[HSE] trigonal Lu2O2Te (#164), +0.5% equibiaxial strain in (10-10): calculated E_g (direct) = 1.065 eV, strain energy = 0.599 meV/atom, half-trace of the in-plane stress tensor (compression negative) = 1.060 GPa